r2SCAN meta-GGA predicts that K3BiO [P1] has a compression modulus of 11 GPa.

r2SCAN meta-GGA predicts that Ca2AuAs [P2_1/m] has a compression modulus of 54 GPa.

r2SCAN meta-GGA predicts that Pd6SiAs [Pmc2_1] has a compression modulus of 161 GPa.

r2SCAN meta-GGA predicts that KPd2 [P6_3/mmc] has a compression modulus of 70 GPa.

r2SCAN meta-GGA predicts that BaPt4P6 [C2/c] has a compression modulus of 150 GPa.

r2SCAN+rVV10 gives Ca2MgCdS4 [P4/mmm] a compression modulus of 71 GPa.

r2SCAN meta-GGA predicts that BaScS2 [R-3m] has a compression modulus of 70 GPa.

r2SCAN meta-GGA gives TlAgMgHgSe4 [I-4] a compression modulus of 48 GPa.

r2SCAN meta-GGA gives Pd5Te [C2/m] a compression modulus of 162 GPa.

r2SCAN meta-GGA predicts that ScZr3C2 [P2/m] has a compression modulus of 121 GPa.

r2SCAN+rVV10 predicts that Cs4Sn4Ge5 [I4mm] has a compression modulus of 13 GPa.

r2SCAN+rVV10 gives Ga11AlO18 [Cm] a compression modulus of 187 GPa.